At the vdW-DF level, Sn-site Sb (Sb_Sn) in Mg₃Au₄Sn intermetallic [Im3̄m, #229] (1 in 4) shows a D(E) averaged from about 0.4 eV below to about 0.4 eV above EF of 0.279 states/eV per atom.
According to rVV10, Se-site Cl (Cl_Se) (site 2 of 4) in Ta₂WMoSe₈ (tantalum tungsten molybdenum selenide) [P6̄m2, #187] (1 in 32) has a D(E) averaged from about 0.4 eV below to about 0.4 eV above EF of 0.425 states/eV per atom.
According to DFT-r2SCAN, LiCo₂Si (lithium cobalt silicide) [Fm3̄m, #225] (remark: doubtful) has a D(E) averaged from about 0.4 eV below to about 0.4 eV above EF of 0.503 states/eV per atom.
According to DFT-PBEsol, Pd substituting for Au in Zr2AuAl2 [C2/m] (25% Pd) has a D(E) averaged from about 0.4 eV below to about 0.4 eV above EF of 0.668 states/eV per atom.
At the DFT-PBEsol level, Ga-site Al (Al_Ga) (site 1 of 2) in CGa₄N₃Ti₈ [P3̄m1, #164] (8.33% Al) shows a D(E) averaged from about 0.4 eV below to about 0.4 eV above EF of 0.423 states/eV per atom.
At the SCAN+rVV10 level, HfAlC2 [P4/mmm] shows a D(E) averaged from about 0.4 eV below to about 0.4 eV above EF of 0.514 states/eV per atom.
At the DFT (LDA) level, Br-site Te (Te_Br) in BrCs₂I₅Ta [I4mm, #107] (1 in 4) shows a D(E) averaged from about 0.4 eV below to about 0.4 eV above EF of 0.656 states/eV per atom.
According to BLYP, Sn-site Ca (Ca_Sn) in Ta₃Sn intermetallic [Pm3̄n, #223] (1 in 8) has a D(E) averaged from about 0.4 eV below to about 0.4 eV above EF of 0.974 states/eV per atom.
At the r²SCAN+SOC level, a neutral In monovacancy (V_In) (next to 1 Au, 1 Cu and 6 Sn) in AuCuInSn₃ intermetallic [P3m1, #156] (36-atom cell) shows a D(E) averaged from about 0.4 eV below to about 0.4 eV above EF of 0.386 states/eV per atom.
At the r²SCAN+D3(BJ) level, the neutral Ta self-interstitial (Taᵢ) in TaNb₂MoS₈ (tantalum niobium molybdenum sulfide) [Cm, #8] (24-atom cell) (remark: doubtful: the cells may differ in a second way, such as a distortion that only some of them made, so their differences needn't come from the stated change) shows a D(E) averaged from about 0.4 eV below to about 0.4 eV above EF of 0.395 states/eV per atom.
At the SOGGA11 level, Au5Ag5Sn2 [C2/m] shows a D(E) averaged from about 0.4 eV below to about 0.4 eV above EF of 0.284 states/eV per atom.
At the HISS level, Cu-site Pd (Pd_Cu) in TiCu₂ intermetallic [Fd3̄m, #227] (1 in 16) shows a D(E) averaged from about 0.4 eV below to about 0.4 eV above EF of 0.365 states/eV per atom, a spin polarization P close to the Fermi level of 9.27 %, a total spin moment ms of the cell of 20.02 μ_B and a maximum local spin moment of 1.828 μ_B.
At the DFT (LDA) level, Sr₂Mg₄SnGe₃ (strontium magnesium tin germanide) [C222, #21] (remark: doubtful) shows a D(E) averaged from about 0.4 eV below to about 0.4 eV above EF of 0.199 states/eV per atom.
At the WC level, a neutral Ti monovacancy (V_Ti) (site 1 of 3) in Ti₃Ta₂NbRu₆ intermetallic [P4mm, #99] (24-atom cell) shows a D(E) averaged from about 0.4 eV below to about 0.4 eV above EF of 0.632 states/eV per atom.
At the BEEF-vdW level, FePtPd₂ intermetallic [P4/mmm, #123] shows a D(E) averaged from about 0.4 eV below to about 0.4 eV above EF of 1.026 states/eV per atom, a spin polarization P close to the Fermi level of -47.09 % and a maximum local spin moment of 3.200 μ_B.
According to DFT (LDA), Zn2Sn2PBiSb2 [C2] has a D(E) averaged from about 0.4 eV below to about 0.4 eV above EF of 0.079 states/eV per atom.
According to DFT (LDA), Ca-site Cd (Cd_Ca) in Sr₂CaAu₂ intermetallic [P4/mbm, #127] (1 in 6) has a D(E) averaged from about 0.4 eV below to about 0.4 eV above EF of 0.568 states/eV per atom.
According to optB88-vdW, a neutral Ir vacancy in Y2IrNi [Fm-3m] (32-atom cell) has a D(E) averaged from about 0.4 eV below to about 0.4 eV above EF of 0.568 states/eV per atom.
At the DFT-r2SCAN level, SrMg11Ni [P-1] shows a D(E) averaged from about 0.4 eV below to about 0.4 eV above EF of 0.483 states/eV per atom.
At the mBEEF level, Nb-site Ta (Ta_Nb) in Ti₂NbAl₃ intermetallic [P3̄m1, #164] (1 in 6) shows a D(E) averaged from about 0.4 eV below to about 0.4 eV above EF of 0.639 states/eV per atom.
At the rSCAN level, Pt substituting for Co in LaCoIr [Imma] (25% Pt) shows a D(E) averaged from about 0.4 eV below to about 0.4 eV above EF of 0.908 states/eV per atom.
At the r²SCAN+SOC level, IrPd2Te6 [P-31m] shows a D(E) averaged from about 0.4 eV below to about 0.4 eV above EF of 0.376 states/eV per atom.
At the DFT-PBEsol level, La-site Y (Y_La) in SrLaIr intermetallic [P3m1, #156] (1 in 9) shows a D(E) averaged from about 0.4 eV below to about 0.4 eV above EF of 0.509 states/eV per atom.
According to DFT-HSE06, BS₃Y₄ [Cmmm, #65] has a D(E) averaged from about 0.4 eV below to about 0.4 eV above EF of 0.214 states/eV per atom, a G_VRH of 64.92 GPa, a Young's modulus E in the Hill approximation of 157.2 GPa, a highest zone-center phonon frequency of the computed cell of 462.5 cm-1, a Hill-averaged Poisson ratio of 0.211 and a longitudinal sound speed in the polycrystalline material of 6.191 km s⁻¹.